Computed values

DFT-LDA run on CsSrH2F [P4/mmm], +3% biaxial strain in the (001) plane finished: lowest zone-center optical phonon frequency (negative if imaginary) = -36.80 cm⁻¹, average ε∞ = 3.107, direction-averaged n(0) = 1.763, linear birefringence (e-ray index minus o-ray index) = -0.024
PET-OMAD-S (machine-learned potential) run on scandium copper silicide (Sc2CuSi2) [P4/mbm] finished: enthalpy of formation = -0.7 eV atom⁻¹
r²SCAN run on AsCdGaS [R3m] finished: CBM effective mass = 0.07 m₀
AM05 run on S2Se2TeZn5 [R3m] finished: cell volume per atom = 22 Å³/atom